Computed values

[r²SCAN] HfZrTi₂N₄ in P4mm: volume = 10.8 Å³/atom